{"compound": "tetragonal TiNbCN", "space_group": "P4/mmm, tetragonal", "method": "r²SCAN", "lowest ω_opt(Γ) (< 0 if imaginary) [cm-1]": 230.9}
{"compound": "trigonal RuIr3Ni2Si3", "space_group": "P3m1, trigonal", "method": "MACE-MPA-0 (machine-learned potential)", "lowest ω_opt(Γ) (< 0 if imaginary) [cm-1]": 38.74}